Simulation summary

MgPb3S4 (space group C2/m) | PET-OMat-S (machine-learned potential) | K_0 49 GPa